{"formula": "gadolinium-doped wurtzite Al0.75Sc0.25N (8.33% of cation sites)", "case": "zero stress, single Al32Sc12Gd4N48 SQS, homogeneous polarization switching via the nonpolar h-BN-like phase", "xc": "LDA", "remark": "the same calculation in r2SCAN+rVV10 missed its lab check; real films switch at far lower fields", "intrinsic coercive field from the path's steepest slope (forward) [MV/cm]": 13.7, "intrinsic coercive field from the path's steepest slope (backward) [MV/cm]": 12.7}
{"formula": "Pca2₁ ZrO2 with 12.5% Sb on cation sites, compensated by vacancies on 3.12% of O sites", "case": "unstressed, one Zr28Sb4O62 SQS, uniform polarization inversion, SA-type oxygen displacement across the cation planes, Pbcm structure on the path", "xc": "LDA", "remark": "the same calculation in r2SCAN+rVV10 missed its lab check; real films switch at far lower fields", "intrinsic coercive field from the path's steepest slope (forward) [MV/cm]": 13.9, "intrinsic coercive field from the path's steepest slope (backward) [MV/cm]": 12.4}
{"formula": "yttrium-doped wurtzite GaN (8.33% of cation sites)", "case": "zero stress, single Ga44Y4N48 SQS, homogeneous polarization switching via the nonpolar h-BN-like phase", "xc": "r2SCAN", "remark": "the same calculation in r2SCAN+rVV10 missed its lab check; real films switch at far lower fields", "intrinsic coercive field from the path's steepest slope (forward) [MV/cm]": 35.3, "intrinsic coercive field from the path's steepest slope (backward) [MV/cm]": 35.1}
{"formula": "La/Ta co-substituted Pca2₁ HfO2 (La on 12.5% of cation sites, Ta on 12.5% of cation sites)", "case": "zero external stress, single Hf24La4Ta4O64 SQS cell, concerted ferroelectric switching via tetragonal geometry", "xc": "LDA", "remark": "the same calculation in r2SCAN+rVV10 missed its lab check; the polar phase is strongly distorted; the tetragonal structure is no minimum here, so the path may pass by others; real films switch at far lower fields", "intrinsic coercive field from the path's steepest slope (forward) [MV/cm]": 9.7, "intrinsic coercive field from the path's steepest slope (backward) [MV/cm]": 10.7}